gas-phase ligand-exchange reaction SiHF3 + AlH3 → SiH2F2 + AlH2F | ωB97X-D3(BJ) | S(products) − S(reactants) at 298 K and 1 bar: 18.1 J/(mol K) | ΔZPE of reaction: 5.0 kJ mol⁻¹